Calculated properties

rhombohedral CrTa2HfC3 (R3m, No. 160) was studied in PBEsol, where its DOS near EF (about ±0.2 eV) equals 0.673 states/eV per atom. In the lab, Sn (α (gray tin)) shows a band gap of 0.0 eV. orthorhombic Sn (Cmcm, No. 63) was studied in HSE06, where its computed VBM–CBM gap equals 0.35 eV.